* rhombohedral CdGaSbS in R3m, No. 160: the Bethe-Salpeter equation for an X-ray absorption spectrum (on r2SCAN's bands) Bethe–Salpeter S 1s photoabsorption cross section at the lowest-energy peak 0.28 Mb
* Cd2SeS in P3m1: the Bethe-Salpeter equation for an X-ray absorption spectrum (on r2SCAN's bands) Bethe–Salpeter S 1s photoabsorption cross section at the lowest-energy peak 0.32 Mb